According to hybrid DFT (HSE06), a pair made of a substitutional boron impurity at the silicon site and hydrogen at an interstitial site in quartz (silica) [P3₂21] (charge -1, spin 1/2, about C1 symmetry, nucleus: B with 4 O at 1.46 to 1.47 Å, part of the defect, 2.69 Å from the atom with the most spin) (remark: this charge is never the stable one) has an e²qQ/h for ¹¹B of 0.14 MHz and a net spin within the atom's Voronoi cell of 0.000 electrons.
According to optB88-vdW//rev-vdW-DF2, the reaction hfac* + O* → CF3C(O)CC(CF3)O* + OH* on Cu(111) (hfac: hexafluoroacetylacetonate) (remark: the same calculation in rev-vdW-DF2 missed its lab check) has an activation energy relative to the separately adsorbed reactants of 0.77 eV.
At the r2SCAN + a Boltzmann size-effect model level, phi-AgIn2 [I4/mcm] ((111) top surface, current in that plane and perpendicular to [10-1], single crystal with fully diffuse surfaces) (remark: not checked against measurements; its bulk resistivity comes from a calculation that missed its lab check) shows an electrical resistivity as a 5 nm thin film at 295 K of 22.5 uOhm cm, an electrical resistivity as a 10 nm thin film at 295 K of 17.4 uOhm cm and an electrical resistivity as a 20 nm thin film at 295 K of 14.9 uOhm cm.
According to hybrid DFT (HSE06), ruthenium at an interstitial site in monoclinic hafnium oxide (charge +3, spin 1/2, about Ci symmetry, nucleus: Hf with 7 O at 2.03 to 2.22 Å, 3.0 Å from the atom with the most spin, mean of 2 alike) (remark: hardly checked against measurements for such a metal; the isotropic part lacks core polarization) has a Hf-177 isotropic HFCC of 7.14 MHz and a dipolar ¹⁷⁷Hf hyperfine coupling constant T (A∥ = a_iso + 2T) of 0.39 MHz.
At the LAK on r2SCAN geometries level, an O atom (bonded to 2 In and 1 Ga at 1.85 to 2.24 Å) in amorphous InGaZnO4 (defect-free, quenched sample 2) (remark: such values missed their lab check; a learned potential made the glass) shows an oxygen-17 quadrupolar coupling C_Q of 4.98 MHz.
At the transition-state theory on r2SCAN+rVV10 level, the reaction [C4H9S]* + MoO2Cl2 → Cl* + [C4H9S]MoO2Cl* at a full inhibitor layer of butanethiol (bound by BuSH → C4H9S* + ½ H2; 5.7 per nm²), less one molecule per cell, on bare Ru(0001) (1.57 nm² cell, gas at 10 Pa) (remark: not checked against measurements; from a constrained structure, not a true saddle; the adsorbed precursor is ionized, so this holds only at about one per cell; the top may be a constrained point on the way into the layer; with estimated vibrations) shows a log10(ν / s⁻¹) of the reaction out of the adsorbed state at 400 °C of 12.2 and a log10 of the surface reaction rate constant relative to the adsorbed state, k in s⁻¹, T = 400 °C of 5.5.
At the r2SCAN+rVV10//rev-vdW-DF2 level, the reaction cyclo[CCHCHCHCHCH]* → CHCHCHCHCHC* on N/Ti-terminated TiN(100) (remark: not checked against measurements) shows a ΔE_rxn (species adsorbed separately) of 1.87 eV.
At the r2SCAN-D4/SMD//B3LYP-D4 level, OH⁻ attack on an In(OH)₂(H₂O)-SbH₂ cluster representing InSb with In–Sb bond rupture in aqueous medium (3 further explicit waters, etchant at 1 mol/L, hydrolysis) (remark: this method missed its lab check; the change with temperature is unreliable; the metal has fewer neighbors than in many solids, so may react far more easily than its film; the metal may hold too few waters; ωB97M-V's barriers on metals are below measured ones) shows a log10 of the Eyring rate constant per bond (s⁻¹) at 80 °C and 1 M etchant of -4.0.
At the LAK on r2SCAN geometries level, an O atom (bonded to 3 In; 3.83 Å from the defect) (the lower in coupling of 2 such) at an O vacancy (charge +2; the missing O was bonded to 3 In; nearest metals In at 2.4 Å, In at 2.6 Å, In at 2.8 Å, In at 3.8 Å and In at 3.9 Å) in amorphous In₂O₃ (remark: such values missed their lab check; a learned potential made the glass) shows an oxygen-17 quadrupolar coupling C_Q of 2.85 MHz.
At the DFT (r2SCAN) level, Hᵢ diffusion in Re (rhenium) [P6₃/mmc] (at the highest saddle for diffusion in three dimensions, H next to 3 Re) (remark: rough, from a coarse k-mesh) shows an Ω_rel of 3.2 Å³.
At the RPBE//r2SCAN+rVV10 level, the etch step (*Ge)(*Si)(*SiH)SiH + HCl(g) → (*Ge)(*SiH)SiHCl + *SiH (HCl breaking the Si-Si back bond; Ge in place of one of the site's Si neighbours) on (2×1) Si(100) with H on every dimer atom, one each (1.18 nm² cell) (remark: r2SCAN+rVV10 missed its lab check on barriers; a higher saddle may lie on the way; other bonds change too) shows an energy barrier from the adsorbed state of 1.51 eV, a ΔE_TS (relative to the separated reactants) of 1.65 eV, a backward reaction barrier of 1.47 eV and an overall activation energy, taken as the largest climb from any state to a later one of 1.69 eV.
According to ωB97M-V//ωB97X-D3(BJ), loss of O⁺ from gas-phase CrO(OH)⁺ leaving neutral Cr(OH) (remark: not checked against measurements) has a dissociation energy at 0 K of 10.13 eV.
At the PBEsol (partly with r2SCAN force constants) + T-matrix and Boltzmann transport level, a substitutional phosphorus impurity at the silicon site in zinc-blende Ge₀.₅Si₀.₅ (ordered model, charge +1, no free-carrier scattering, 1e20 defects/cm³) (remark: the same calculation in r2SCAN missed its lab check on dopants that give free carriers; the real, disordered material conducts heat much less well) shows a lattice thermal conductivity (LTC) at T = 200 K of 153 W m-1 K-1, a lattice thermal conductivity (LTC) at T = 400 K of 73.1 W m-1 K-1 and a lattice thermal conductivity (LTC) at T = 600 K of 46.4 W m-1 K-1.
At the r2SCAN on HSE06 geometries level, a carbon divacancy in 3C-silicon carbide (3C polytype, charge +1, spin 1/2, about Cs symmetry, nucleus: Si with 2 C at 2.02 Å and 3 Si at 2.38 to 2.63 Å, 2.63 Å from the atom with the most spin) (remark: the isotropic part lacks core polarization) shows a ²⁹Si isotropic hyperfine coupling constant of 88.2 MHz and a silicon-29 dipolar hyperfine coupling constant (A∥ − A_iso)/2 of -9.09 MHz.
According to r2SCAN-D4//ωB97X-D3(BJ), electron-impact ion-pair formation from gas-phase AsO(OH) giving As(OH)⁺ and O⁻ (remark: not checked against measurements) has a reaction threshold energy from thermochemistry at 0 K of 12.65 eV.
At the DFT (r2SCAN) level, an unsupported (112) film with a thickness of 1.14 nm, made of Al₃Ti (titanium trialuminide) [I4/mmm] (D022 structure, 5 atomic layers, 300 K, current along [11-1]) (remark: not checked against measurements; magnetic here, unlike the bulk, perhaps spuriously; functionals differ widely on its moments) shows a width-normalized ballistic conductance at ΔE_F = -0.2 eV of 6.47 G₀/nm, a width-normalized ballistic conductance at ΔE_F = -0.1 eV of 6.41 G₀/nm, a width-normalized ballistic conductance at ΔE_F = +0.1 eV of 6.02 G₀/nm and a width-normalized ballistic conductance at ΔE_F = +0.2 eV of 5.74 G₀/nm.
According to r2SCAN+rVV10, isolated Mo atom on a suspended pristine GaSe monolayer (remark: not checked against measurements; the top is a crossing of two electronic states; a trap on the path costs more to leave; assumes that the spin changes freely) has an energy barrier for passing through the monolayer from the landing site of 0.42 eV.
At the DFT (r2SCAN) level, an In atom (bonded to 6 O; 4.00 Å from the defect) at an O vacancy holding one H (charge -1; as H on metal; the missing O was bonded to 2 In and 1 Ga; nearest metals In at 1.8 Å, In at 2.1 Å, Ga at 2.1 Å, In at 3.7 Å and Ga at 3.7 Å) in amorphous indium-gallium oxide (1:1 In:Ga) (remark: such values missed their lab check, which had only other elements; a learned potential made the glass; metals trap two of the electrons, and in HSE06 such forms are almost never as stable as charge +1; the sign means little, as η is near 1) shows an indium-115 quadrupolar coupling C_Q of 143 MHz and an EFG asymmetry parameter η of 0.99.
At the hybrid DFT (HSE06) level, extra H atom at an interstitial site near the amorphous Al₂O₃/amorphous InGa₃Zn₂O₈ interface (0.6 Å into the amorphous InGa3Zn2O8 from interface 1, bonded to 1 O at charge +1, bonded to 1 Zn at charge -1) (remark: one site in one model; shallow levels aren't counted; its depth differs with its charge) shows a lowest-formation-energy charge state across the whole amorphous InGa₃Zn₂O₈ band gap of 1 e.
At the r2SCAN+rVV10 level, a surface Rh atom (bonded to 9 Rh, and to C of the adsorbate; 0.1 Å above the adsorbate-free surface's top heavy atom; one of 3 alike) beside intact adsorbed CF on bare Rh(111) surface (coverage 1.01 per nm²) shows a Rh-Rh bond length (min) of 2.64 angstrom, a length of the longest rhodium–rhodium bond of 2.77 angstrom and an interatomic distance of the Rh-C bond (substrate to adsorbate) of 1.96 angstrom.
At the DFT (r2SCAN) level, Hf₀.₅Zr₀.₅O₂ in the tetragonal P42/nmc structure with Ga replacing 6.25% of the cations, charge-balanced by vacancies on 1.56% of the O sites (clamped to the polar phase's (111) plane at +2% biaxial strain, in its own lowest orientation, one quasi-random Hf15Zr15Ga2O63 cell) (remark: the same calculation in r2SCAN+rVV10 missed its lab check; the tetragonal cell is distorted, and is tetragonal only on average) shows a total energy difference with respect to the Pca2_1 ferroelectric film of 3.3 meV per formula unit.
At the PBE0-D3(BJ)//ωB97X-D3(BJ) level, gaseous TiCpCl2⁻ (triplet, anion of: dichloro(cyclopentadienyl)titanium) (remark: the singlet is spin-contaminated, so the true gap is probably about twice this) shows an E(singlet) − E(triplet) of 0.30 eV.
At the rev-vdW-DF2 level, SiH4 adsorbed on Mo(110) precovered with 5.3 Cl per nm² (1.12 nm² cell) (remark: the layer rearranges into a higher form than its reference, and a lower one may exist; it may split as it lands) shows a shortest interfacial Si–Mo bond, adsorbate Si to surface Mo of 2.50 angstrom, a shortest interfacial H–Mo bond, adsorbate H to surface Mo of 1.82 angstrom and a length of the longest Si-H bond within the adsorbed species of 1.74 angstrom.
At the r2SCAN + T-matrix and Boltzmann transport level, substitutional palladium in cubic diamond (carbon) (charge +2, no free-carrier scattering, 1e20 defects/cm³) (remark: this method missed its lab check on dopants that give free carriers) shows an average phonon-defect relaxation rate 1/τ at 4 THz, force-constant change only of 0.23 ns⁻¹, an average phonon-defect relaxation rate 1/τ at 6 THz, force-constant change only of 1.3 ns⁻¹, an average phonon-defect relaxation rate 1/τ at 8 THz, force-constant change only of 5.0 ns⁻¹, an average phonon-defect relaxation rate 1/τ at 12 THz, force-constant change only of 120 ns⁻¹, an average phonon-defect relaxation rate 1/τ at 16 THz, force-constant change only of 130 ns⁻¹ and an average phonon-defect relaxation rate 1/τ at 24 THz, force-constant change only of 100 ns⁻¹.